Simulation summary

We ran r2SCAN+rVV10 on W3ZrS6Te2 in Imm2 and found that its calculated electronic band gap is 0.00 eV. When URh2Ge2 in I4/mmm (+2.4% uniaxial strain along [100]) is calculated with PBEsol+SOC, the calculated electronic band gap is 0.00 eV. In experiments on unstrained URh2Ge2 (phase not stated), the band gap is 0 eV (a metal, no gap).